crystal & space group & theory & remark & K0 [GPa] \\
\hline
Nb5W3 & P4/mmm & DFT (PBEsol) & - & 228 \\
Ga3NPSb & P3m1 & HSEsol & - & 87 \\
Ta2Ge3 & I4/mmm & DFT (PBEsol) & - & 163 \\
ordered Sc2Te0.5Se2.5 & C2 & DFT (PBEsol) & - & 67 \\
Ta2P & P-62m & PET-OMat-S (machine-learned potential) & - & 212 \\
HfNbWC2 & R3m & DFT (PBEsol) & - & 256 \\
CsRbHfBr6 & I-4 & DFT (PBEsol) & - & 12 \\
ZrNiSi & I4/mmm & MACE-MPA-0 (machine-learned potential) & - & 165 \\
MgCd7S8 & P3m1 & PET-OMat-S (machine-learned potential) & - & 53 \\
Ba2ScNaO4 & P4/mmm & DFT (PBEsol) & - & 71 \\
potassium hexahydridosilicate & P-3m1 & DFT (PBEsol) & - & 21 \\
Hf2CuIr & Fm-3m & DFT (PBEsol) & - & 184 \\
PdNiGa & P4/nmm & hybrid DFT (HSE06) & - & 163 \\
AgAu5Zn4 & C2/m & DFT (PBEsol) & - & 140 \\
Si3CO8 & P1 & DFT (PBEsol) & - & 58 \\
SrMgAu2Sn2 & P-3m1 & SevenNet-0 (machine-learned potential) & - & 51 \\
CsRb2K3TeS2Se3 & P1 & PET-MAD-S 1.6 (machine-learned potential) & - & 15 \\
Cs3KAg2P2 & Pm & DFT (PBEsol) & - & 21 \\
MnCo5 & P-62m & DFT (PBEsol) & doubtful & 219 \\
WMo2Mn & F-43m & DFT (PBEsol) & - & 290 \\
ScSI & R-3m & rev-vdW-DF2 & - & 27 \\
ordered MgSb0.5As1.5 & C2 & HSE12s & - & 39 \\
Ta2VCo2Mo & C2/m & DFT (PBEsol) & - & 249 \\
ZnGa2Se2Te2 & P1 & PET-MAD-S 1.6+D3(BJ) (machine-learned potential) & - & 40 \\